Crystal & Space group & Functional & Largest local spin magnetic moment μ$_{spin}$ [Bohr magnetons] \\
\hline
CrAuF$_{6}$ & #148 & AK13 & 2.607 \\